DFT results

Task: estimate the r2SCAN result for V$_3$InBa$_2$O$_{11}$ [No. 14].
Answer: mean Bader basin volume (Ba) 23.4 Å³, mean Bader basin volume (In) 12.6 Å³, mean Bader basin volume (V) 7.5 Å³ and mean Bader basin volume (O) 15.5 Å³